## IrAgNi2Al4 (R-3m)
PET-OMat-S (machine-learned potential) results
formation energy from the elements: -0.53 eV atom⁻¹

## ordered Cs0.75Na0.25Te (Immm), -1.6% uniaxial strain along [001]
HSE06 results
cell volume per atom: 49.6 Å^3/atom

## ScMnAu2 (P4/mmm)
LDA results
remark: not the ground state
density of states within about 0.2 eV of the Fermi energy: 1.054 states/eV per atom
Fermi-surface average of vF: 3.449 10⁵ m/s
near-EF spin polarization: -35.46 %
maximum site-projected spin moment: 3.439 μB

## Fe2BiSbO8 (Immm)
HLE17 results
magnetization M: 0.00 μ_B/atom